Calculated properties

formula, space group, case, method, result
(100) La2SnSe5 surface, "Pbam, no. 55", 12.1 Å slab, DFT-PBEsol, surface energy per unit area 0.45 J/m²
SrMgAg2Ga2, "P-3m1, no. 164", -, DFT-PBEsol, wavenumber of the lowest-lying optical phonon at the Brillouin zone centre (negative if imaginary) 65.76 cm⁻¹